Calculated properties

Within a collision-limit estimate on r2SCAN-D4//PBE0-D3(BJ), the gas-phase reaction Hf(OMe)4(PMe3) → Hf(OMe)4 + PMe3 (remark: not checked against measurements) is found to have an upper limit of log10 k∞ (k∞ in s⁻¹) at 200 °C of 11.9 and an upper limit of log10 k∞ (k∞ in s⁻¹) at 300 °C of 12.9.
the gas-phase reaction SnF3(OH) → SnF3 + OH was studied in a collision-limit estimate on r2SCAN-D4//PBE0-D3(BJ) (remark: not checked against measurements), where its upper limit of log10 k∞ (k∞ in s⁻¹) at 200 °C equals -20.3, its upper limit of log10 k∞ (k∞ in s⁻¹) at 300 °C equals -13.7 and its upper limit of log10 k∞ (k∞ in s⁻¹) at 400 °C equals -9.1.